Computed values

compound, space group, functional, remark, electron effective mass [electron masses]
hexagonal GdSH, P6₃/mmc, DFT-PBEsol, -, 0.80
InAlN2, P3m1, rSCAN, -, 0.18
cubic CuGaC₄P₄, P4̄3m, DFT-PBEsol, -, 1.39
Ca2PbI6, C2/m, rVV10, -, 0.60
Rb2Na2HfS4, C222, HISS+SOC, -, 0.51
AuAlSeS, P-1, DFT-PBEsol, -, 0.25
rhombohedral HgZn₄S₂Se₃, R3m, r²SCAN+rVV10, -, 0.13
trigonal MgHg₂STe₂, P3m1, rMGGAC, -, 0.12
trigonal CsGaAsH, P3m1, DFT-PBEsol, -, 0.08
RbLi2BN2, I4/mmm, DFT-PBEsol, -, 0.44
monoclinic Rb₂SnCd₂Te₄, C2/m, MS0, doubtful, 0.35
monoclinic Rb₄HClBr₂, P2/m, DFT (LDA), doubtful, 1.37
tetragonal Al₂SiS, I4̄2d, DFT-r2SCAN, -, 0.34
monoclinic SrGeAs₂O₈, C2/m, DFT-PBEsol, -, 0.44
K2NaIrH6, Fm-3m, DFT-r2SCAN, -, 0.49
Bi2STeBr2, P3m1, rVV10, -, 0.79
SrPbSO6, P312, TASK, -, 0.61
tetragonal KAg₂VO₄, I4̄2m, r²SCAN+rVV10, doubtful: it relaxed to a cell whose proportions differ from the given one's by over 8%, 1.16
tetragonal Li₂ZnPbO₄, I4̄2m, DFT-PBEsol, -, 0.24
SnSc4Se7, P-3m1, LDA (VWN), -, 1.06
rhombohedral CaHgI₂, R3̄m, DFT-r2SCAN, -, 0.92
tetragonal YCuOTe, P4/nmm, vdW-DF2, doubtful, 4.53
rhombohedral ordered CaTe₀.₂₅Se₀.₇₅, R3̄m, DFT-PBEsol, -, 0.36
hexagonal LiBaSb, P6̄m2, WC, -, 0.14